stishovite (silica), (110) face, 15.0 Å film by DFT (PBE) → surface energy γ 1.1 J/m² [experiment: SiO2 (amorphous): mean surface energy 0.26 J/m² (296 K, total surface energy, anhydrous, heat of solution)]
Al6PAs4Sb [P3m1, No. 156], S-for-As substitution (site 3 of 4), 1 in 16 by DFT-LDA (remark: doubtful: it includes the strain energy of another functional's geometry) → ΔE_sub -0.1 eV
NbSSe [R3m, No. 160] by PBE+D3(BJ) → density of states N(E) averaged over approximately E_F ± 0.2 eV 0.885 states/eV per atom, avg. Fermi velocity v_F 2.321 10⁵ m/s
ullmannite-type PdSbS, Pb-for-Sb substitution, 1 in 8 by r2SCAN meta-GGA → density of states N(E) averaged over approximately E_F ± 0.4 eV 0.383 states/eV per atom
Al3Ru2 [I4/mmm, No. 139], Ga-for-Al substitution (next to 6 Al and 8 Ru), 1 in 15 by DFT (PBE) → unit cell dimension a 3.104 angstrom, unit-cell parameter c 14.35 angstrom, doped-site bond distance d_avg, averaged over the 14 nearest neighbours 2.817 angstrom, relative change in volume per atom 0.149 %
ZrHfCl8 [P2, No. 3] by HSE06@PBE → computed E_g 5.2 eV
NiCoMoSi3 [R3m, No. 160] by PET-OMat-S (machine-learned potential) → VRH shear modulus G 63.35 GPa, polycrystalline Young's modulus (Hill) 169.0 GPa, elastic stiffness coefficient c11 239.6 GPa, elastic stiffness coefficient c12 117.2 GPa, elastic stiffness coefficient c13 140.1 GPa, elastic stiffness coefficient c33 260.8 GPa
MgPb [Pmma], (001) surface, 5.3 Å film by DFT (PBEsol) → work function φ 4.0 eV
Al3Ag, film, in (11-20) orientation,, about 10 Å thick, with Zn for the outermost Ag by DFT (PBEsol) → mean nearest-neighbour distance 2.719 angstrom, distance between the outermost atomic planes 8.462 angstrom, substituent–host nearest-neighbor distance in the film 2.663 angstrom
SnZnAsSb [R3m, No. 160], (11-20) face, 8.5 Å film by r2SCAN meta-GGA → VBM depth below vacuum 4.9 eV
CaF2, (010) film, about 7 Å thick, with H for the outermost F by DFT (PBE) → computed E_g 4.9 eV
SiCO4, film, in (010) orientation,, about 8 Å thick (on the ordered crystal's own axes), with Te for the outermost O by MS2 → conduction band minimum below the vacuum level 3.6 eV